Relaxed structures from a DFT study of Sb on Al's site in YAl3N4 (Cm)

They can include metastable forms and reference structures, such as a clean host or a free molecule. Learned potentials proposed many of the starting structures, and made any amorphous part.

A periodic cell (Al26N36SbY9, charge -3, atomic moments summing to 0.5 μB), relaxed in r2SCAN with forces of up to 0.19 eV/Å left:
72
Lattice="0 -9.8123 0 9.1326 0 5.0285 -8.6343 -4.9061 5.0669" pbc="T T T"
Y -0.021 -9.815 0.065
N 0.15 -8.094 1.293
N 0.121 -4.907 1.259
N 0.149 -1.724 1.29
Al 1.882 -8.099 2.019
Al 1.826 -4.907 2.021
Al 1.878 -1.722 2.023
Al -3.762 -9.815 2.212
Al -1.44 -8.104 2.272
Al -1.438 -1.708 2.274
Al -1.344 -4.906 2.411
N -1.85 -9.811 2.807
N 4.663 -8.191 3.402
N -1.25 -6.55 3.389
N -1.25 -3.262 3.392
N 4.659 -1.622 3.405
N 4.669 -4.909 3.455
N 1.517 -7.861 3.8
N 1.515 -1.961 3.801
N 1.179 -4.911 3.884
N 7.175 -9.814 3.984
N 7.099 -6.578 4.018
N -4.573 -6.512 3.972
N -4.575 -3.3 3.972
N 7.098 -3.237 4.011
N -4.492 -9.813 4.112
Al 0.387 -6.549 4.382
Al 0.39 -3.27 4.38
Al -5.404 -11.428 4.518
Al -5.404 -8.196 4.519
Al 6.247 -8.174 4.466
Al -5.501 -4.908 4.492
Al 6.263 -4.906 4.503
Al 6.244 -1.643 4.467
Y -2.405 -9.812 4.967
Sb 0.584 -9.754 5.044
Y 3.081 -4.906 4.97
Y -2.666 -13.062 5.074
Y 3.234 -11.374 5.144
Y -2.662 -6.569 5.074
Y 3.25 -8.248 5.153
N -2.566 -11.411 6.418
N -2.573 -8.217 6.42
N 5.941 -8.019 6.371
N 3.319 -6.484 6.376
N -2.574 -4.909 6.407
N 3.318 -3.324 6.372
N 5.946 -1.797 6.372
N -5.779 -11.418 6.477
N -5.778 -8.21 6.477
N -5.836 -4.909 6.479
N 6.012 -4.905 6.509
N 3.626 -9.815 6.594
N 0.084 -6.539 6.592
N 0.083 -3.268 6.587
Al 5.029 -6.498 7.1
Al 5.027 -3.312 7.098
Al -0.881 -4.906 7.191
Al -0.918 -11.441 7.274
Al -0.917 -8.19 7.264
N 0.093 -9.82 7.438
Al -4.066 -11.431 7.504
Al -4.069 -8.195 7.507
Al 1.893 -6.528 7.527
Al -4.093 -4.907 7.497
Al 1.893 -3.283 7.527
Al 2.053 -9.811 7.621
N 2.156 -11.502 8.528
N 2.156 -8.123 8.528
N 1.991 -4.905 8.534
Y 0.497 -11.417 9.949
Y 0.494 -8.21 9.946
